Calculated properties

- VRh (space group Cmmm): DFT (r2SCAN) σ_abs/V for a small spherical nanoparticle in water at λ = 400–700 nm 7.2 μm²/μm³, σ_abs/V for a small spherical nanoparticle in water at λ = 700–1350 nm 2.5 μm²/μm³
- intermetallic PdCu5 (space group C2/m, monoclinic): DFT (r2SCAN) σ_abs/V for a small spherical nanoparticle in water at λ = 400–700 nm 23 μm²/μm³, σ_abs/V for a small spherical nanoparticle in water at λ = 700–1350 nm 4.1 μm²/μm³
- intermetallic La2Cu2Au (space group C2/m, monoclinic): DFT (r2SCAN) σ_abs/V for a small spherical nanoparticle in water at λ = 400–700 nm 26 μm²/μm³, σ_abs/V for a small spherical nanoparticle in water at λ = 700–1350 nm 4.5 μm²/μm³
- intermetallic ZrGa2Al (space group P4/mmm, tetragonal): DFT (r2SCAN) σ_abs/V for a small spherical nanoparticle in water at λ = 400–700 nm 14 μm²/μm³, σ_abs/V for a small spherical nanoparticle in water at λ = 700–1350 nm 4.5 μm²/μm³
- intermetallic Y4PtGa3 (space group Pmm2, orthorhombic): DFT (r2SCAN) σ_abs/V for a small spherical nanoparticle in water at λ = 400–700 nm 23 μm²/μm³, σ_abs/V for a small spherical nanoparticle in water at λ = 700–1350 nm 6.8 μm²/μm³
- intermetallic Ca2Pd3AuAl4 (space group P-4m2, tetragonal): DFT (r2SCAN) σ_abs/V for a small spherical nanoparticle in water at λ = 400–700 nm 33 μm²/μm³, σ_abs/V for a small spherical nanoparticle in water at λ = 700–1350 nm 2.9 μm²/μm³
- intermetallic Y5MgIn4 (space group P4/mmm, tetragonal): DFT (r2SCAN) σ_abs/V for a small spherical nanoparticle in water at λ = 400–700 nm 15 μm²/μm³, σ_abs/V for a small spherical nanoparticle in water at λ = 700–1350 nm 3.6 μm²/μm³
- intermetallic Ca3AuGa3Sn2 (space group P-62m, hexagonal): DFT (r2SCAN) σ_abs/V for a small spherical nanoparticle in water at λ = 400–700 nm 14 μm²/μm³, σ_abs/V for a small spherical nanoparticle in water at λ = 700–1350 nm 3.2 μm²/μm³
- intermetallic La2PdCu6Al3 (space group P2/m, monoclinic): DFT (r2SCAN) σ_abs/V for a small spherical nanoparticle in water at λ = 400–700 nm 22 μm²/μm³, σ_abs/V for a small spherical nanoparticle in water at λ = 700–1350 nm 4.8 μm²/μm³
- yttrium indium arsenide (Y2InAs) (space group R-3m, rhombohedral): r²SCAN+rVV10 σ_abs/V for a small spherical nanoparticle in water at λ = 400–700 nm 17 μm²/μm³, σ_abs/V for a small spherical nanoparticle in water at λ = 700–1350 nm 9.0 μm²/μm³
- ThGeN (space group P21/m, monoclinic): DFT (r2SCAN) σ_abs/V for a small spherical nanoparticle in water at λ = 400–700 nm 7.2 μm²/μm³, σ_abs/V for a small spherical nanoparticle in water at λ = 700–1350 nm 6.6 μm²/μm³
- intermetallic AgAu5 (space group P4/mmm, tetragonal): DFT (r2SCAN) σ_abs/V for a small spherical nanoparticle in water at λ = 400–700 nm 34 μm²/μm³, σ_abs/V for a small spherical nanoparticle in water at λ = 700–1350 nm 0.63 μm²/μm³
- intermetallic YPdAuZn (space group R3m, rhombohedral): DFT (r2SCAN) σ_abs/V for a small spherical nanoparticle in water at λ = 400–700 nm 28 μm²/μm³, σ_abs/V for a small spherical nanoparticle in water at λ = 700–1350 nm 4.2 μm²/μm³
- intermetallic Zr3Ru2In (space group P4/mmm, tetragonal): DFT (r2SCAN) σ_abs/V for a small spherical nanoparticle in water at λ = 400–700 nm 12 μm²/μm³, σ_abs/V for a small spherical nanoparticle in water at λ = 700–1350 nm 3.4 μm²/μm³
- intermetallic MnRhZn2 (space group Fm-3m, cubic): DFT (r2SCAN) σ_abs/V for a small spherical nanoparticle in water at λ = 400–700 nm 15 μm²/μm³, σ_abs/V for a small spherical nanoparticle in water at λ = 700–1350 nm 5.3 μm²/μm³
- EuCu2Si2 (space group I4/mmm): DFT (r2SCAN) σ_abs/V for a small spherical nanoparticle in water at λ = 400–700 nm 20 μm²/μm³, σ_abs/V for a small spherical nanoparticle in water at λ = 700–1350 nm 8.4 μm²/μm³
- intermetallic ScPd5Sn (space group P4/mmm, tetragonal): DFT (r2SCAN) σ_abs/V for a small spherical nanoparticle in water at λ = 400–700 nm 12 μm²/μm³, σ_abs/V for a small spherical nanoparticle in water at λ = 700–1350 nm 3.3 μm²/μm³
- palladium gold oxide (Pd2AuO4) (space group I41/a, tetragonal): DFT (r2SCAN) σ_abs/V for a small spherical nanoparticle in water at λ = 400–700 nm 13 μm²/μm³, σ_abs/V for a small spherical nanoparticle in water at λ = 700–1350 nm 8.2 μm²/μm³
- Ba2Pt3AgGe4 (space group P-4m2): DFT (r2SCAN) σ_abs/V for a small spherical nanoparticle in water at λ = 400–700 nm 28 μm²/μm³, σ_abs/V for a small spherical nanoparticle in water at λ = 700–1350 nm 6.0 μm²/μm³
- intermetallic La2Pt3AgAl4 (space group P-4m2, tetragonal): DFT (r2SCAN) σ_abs/V for a small spherical nanoparticle in water at λ = 400–700 nm 27 μm²/μm³, σ_abs/V for a small spherical nanoparticle in water at λ = 700–1350 nm 5.2 μm²/μm³
- lanthanum iridium telluride (La2IrTe) (space group R3m, rhombohedral): r²SCAN+rVV10 σ_abs/V for a small spherical nanoparticle in water at λ = 400–700 nm 8.1 μm²/μm³, σ_abs/V for a small spherical nanoparticle in water at λ = 700–1350 nm 5.1 μm²/μm³
- Ba2Mg6Zn3 (space group P-62m): DFT (r2SCAN) σ_abs/V for a small spherical nanoparticle in water at λ = 400–700 nm 27 μm²/μm³, σ_abs/V for a small spherical nanoparticle in water at λ = 700–1350 nm 3.3 μm²/μm³
- calcium rhodium iridium silicide (Ca2Rh3IrSi4) (space group P-4m2, tetragonal): DFT (r2SCAN) σ_abs/V for a small spherical nanoparticle in water at λ = 400–700 nm 23 μm²/μm³, σ_abs/V for a small spherical nanoparticle in water at λ = 700–1350 nm 5.5 μm²/μm³
- barium oxide (Ba5O4) (space group I4/m, tetragonal): r²SCAN+rVV10 σ_abs/V for a small spherical nanoparticle in water at λ = 400–700 nm 7.3 μm²/μm³, σ_abs/V for a small spherical nanoparticle in water at λ = 700–1350 nm 23 μm²/μm³